{"formula": "reduced-density amorphous InGaZnO4 (ρ = 5.24 g cm⁻³)", "case": "O atom (bonded to 2 In and 2 Zn; to 1 In and 2 Zn without the defect; 3.11 Å from the defect) at an O vacancy (charge 0; the missing O was bonded to 3 In and 1 Zn; nearest metals In at 1.5 Å, In at 2.0 Å, Zn at 2.8 Å, In at 2.8 Å and In at 3.3 Å)", "xc": "LAK on r2SCAN geometries", "remark": "such values missed their lab check; a learned potential made the glass", "quadrupole coupling C_Q of ¹⁷O [MHz]": 1.11}